Computed values

ordered CdSe$_{0.5}$Te$_{0.5}$ (space group P$\bar{4}$m2, #115), ε$_{biax}$ = -0.8% in the (001) plane; PBEsol; energy difference ΔE with respect to the unstrained lattice: 0.640 meV atom⁻¹; average in-plane stress (σ$_{xx}$ + σ$_{yy}$)/2 (tensile > 0): -0.344 GPa